Calculated properties

According to transition-state theory on optB88-vdW//r2SCAN+rVV10 (no better than guessing on published processes), the initial uptake of tetrakis(ethylmethylamido)hafnium with no inhibitor on W(110), with half a layer of O in threefold hollows (2×1) versus amorphous SiO2 with 4.1 OH per nm² (precursor at 10 Pa) (remark: r2SCAN+rVV10 missed its lab check on sticking probabilities; first steps on ideal surfaces, not a film's selectivity; one patch of a glass that a learned potential made; the slab has a lower form; this approach missed its lab check on selectivity; uptake on O-covered W may be too high; uptake on SiO2 may be too high) has a log10 of the uptake rate on O-covered W over that on SiO2 (150 °C) of 0.0, a log10 of the uptake rate on O-covered W over that on SiO2 (250 °C) of 0.0 and a log10 of the uptake rate on O-covered W over that on SiO2 (350 °C) of 0.0.